{"formula": "LiFeHf2O6", "sg": "R3", "xc": "GGA-PBEsol", "remark": "doubtful", "electron effective mass m* [m0]": 3.77}
{"formula": "Y2Se3", "sg": "C2/c", "xc": "r²SCAN", "remark": "doubtful", "electron effective mass m* [m0]": 0.40}
{"formula": "LiZrRuBi", "sg": "F-43m", "xc": "GGA-PBEsol", "electron effective mass m* [m0]": 0.32}
{"formula": "ordered Mg0.5Hg0.5S", "sg": "Cm", "xc": "N12", "electron effective mass m* [m0]": 0.20}
{"formula": "ordered CsSrSb0.5As0.5", "sg": "P4mm", "xc": "GGA-PBEsol", "electron effective mass m* [m0]": 0.21}
{"formula": "TaPtTl", "sg": "F-43m", "xc": "HLE17", "electron effective mass m* [m0]": 0.56}
{"formula": "Zn2AlBiO6", "sg": "R3", "xc": "HSE", "electron effective mass m* [m0]": 0.30}
{"formula": "NaLiPd3O4", "sg": "Imm2", "xc": "HISS", "remark": "doubtful", "electron effective mass m* [m0]": 1.06}